Relaxed structures from a DFT study of the reaction HCN* → CH* + N* on Si-terminated NbSi2(10-12) precovered with 3.9 Si per nm²

They can include metastable forms and reference structures, such as a clean host or a free molecule. Learned potentials proposed many of the starting structures, and made any amorphous part.

A slab (Nb27Si66), relaxed in rev-vdW-DF2 with the first 45 atoms held:
93
Lattice="14.3393 0 0 -4.658 10.7008 0 0 0 22.5" pbc="T T F"
Si 10.837 1.617 6
Si 6.56 2.243 6.037
Si -0.275 5.184 6
Si 9.787 5.81 6.037
Si 2.952 8.751 6
Si -1.325 9.377 6.037
Si 13.782 0.504 6.487
Si 2.67 4.071 6.487
Si 5.897 7.638 6.487
Nb 8.364 0.541 6.881
Si 4.105 1.081 6.863
Nb 11.592 4.108 6.881
Si 7.332 4.648 6.863
Nb 0.479 7.674 6.881
Si 10.559 8.215 6.863
Nb 0.284 2.986 7.313
Nb 3.511 6.553 7.313
Nb 6.738 10.12 7.313
Nb 1.702 0.082 7.744
Nb 4.929 3.648 7.744
Nb 8.156 7.215 7.744
Si 9.119 3.031 7.763
Si -1.993 6.598 7.763
Si 1.234 10.165 7.763
Si 12.238 1.901 8.138
Si 1.126 5.468 8.138
Si 4.353 9.035 8.138
Si 6.803 2.023 8.588
Si 2.526 2.649 8.626
Si 10.03 5.59 8.588
Si 5.753 6.216 8.626
Si -1.082 9.157 8.588
Si 8.981 9.783 8.626
Si 9.748 0.911 9.076
Si -1.364 4.478 9.076
Si 1.863 8.045 9.076
Nb 4.331 0.947 9.47
Si 0.071 1.487 9.451
Nb 7.558 4.514 9.47
Si 3.298 5.054 9.451
Nb 10.785 8.081 9.47
Si 6.525 8.621 9.451
Nb 10.589 3.393 9.901
Nb -0.523 6.96 9.901
Nb 2.704 10.526 9.901
Nb 11.992 0.483 10.326
Nb 0.884 4.033 10.342
Nb 4.12 7.614 10.326
Si 5.092 3.462 10.354
Si 8.322 7.029 10.357
Si -2.794 10.606 10.389
Si 8.233 2.291 10.717
Si 11.466 5.846 10.719
Si 0.366 9.4 10.712
Si 6.04 6.008 11.122
Si 2.766 2.408 11.188
Si 12.824 3.053 11.24
Si 1.719 6.603 11.165
Si 9.237 9.592 11.185
Si 4.948 10.142 11.167
Si 5.79 1.355 11.509
Si 9.002 4.906 11.509
Si -2.079 8.485 11.477
Nb 0.264 1.367 12.035
Si 10.366 1.896 12.076
Nb 3.56 4.962 12.054
Si -0.694 5.46 12.121
Nb 6.765 8.467 12.065
Si 2.52 9.059 12.111
Nb 3.44 0.215 12.526
Nb 6.617 3.784 12.479
Nb 9.88 7.352 12.451
Nb 7.964 0.845 12.893
Nb 11.12 4.422 12.899
Nb 0.04 7.983 12.894
Si 12.122 0.288 13.004
Si 1.223 4.03 13.001
Si 4.239 7.505 13.019
Si 3.64 2.801 13.446
Si 6.13 6.121 13.533
Si 1.944 6.412 13.603
Si 5.087 9.826 13.609
Si 12.68 2.507 13.723
Si -2.515 8.849 13.74
Si 9.365 9.655 13.711
Si 8.997 3.049 13.791
Si 8.6 5.386 13.79
Si 5.622 1.677 13.869
Si -2.087 6.537 13.857
Si 1.149 10.057 13.88
Si 1.51 0.533 14.265
Si 7.957 7.688 14.448
Si 0.47 2.622 14.722
